Computed values

PbFCl-type CaHCl (space group P4/nmm), neutral Ca vacancy, 48-atom cell; DFT-LDA; total spin moment per cell 1.997 μB; maximum spin magnetic moment on a single atom 0.066 μB
ordered Ba0.75Sr0.25Po (space group No. 221); HSE12s (remark: doubtful: it includes the strain energy of another functional's geometry); E_mix (ref. BaPo and SrPo, both Fm-3m) 14.84 meV/atom
TiTaNb6 (space group No. 38), neutral interstitial H, 32-atom cell, from the pure elements; DFT (r2SCAN); E_form -0.52 eV
InAl2As2Sb (space group P3m1), neutral Sb vacancy (next to 4 In), 48-atom cell; DFT (PBEsol) (remark: doubtful: the moment doesn't fit the electron count, so bands are partly filled on this k-mesh); total spin moment per cell 0.719 μB; maximum spin magnetic moment on a single atom 0.078 μB
CaYCu2Ga4 (space group No. 38); DFT (PBEsol); B0 83 GPa
Nb12CS15 (space group No. 6); hybrid DFT (HSE06); computed energy gap between occupied and unoccupied states 0.000 eV
YNi4As2 (space group P42/mnm); DFT (r2SCAN); formation energy from the elements -0.66 eV/atom
K3Ta2FeO9 (space group No. 164), neutral K vacancy (site 1 of 2), 30-atom cell; DFT (r2SCAN); mean outward displacement of first-shell atoms from the defect site 0.005 Å; maximum host-atom displacement 0.064 Å
ScAl5N6 (10-10) surface (space group No. 157), 4.8 Å film; HLE16; IP 6.59 eV
ordered Hf0.5Ti0.5SiO4 (space group No. 21); hybrid DFT (HSE06); unit cell dimension a 5.161 Å; lattice parameter b 9.513 Å; lattice parameter c 5.169 Å
Co2Al3 (10-11) surface (space group No. 166), 7.1 Å film; r2SCAN+rVV10 (remark: doubtful: it includes the strain energy of another functional's geometry); specific surface energy 1.71 J/m^2
CeO (space group Fm-3m), neutral Ce vacancy, 32-atom cell; DFT (r2SCAN); near-Fermi-level density of states (DOS, window half-width ≈ 0.4 eV) 1.758 states/eV per atom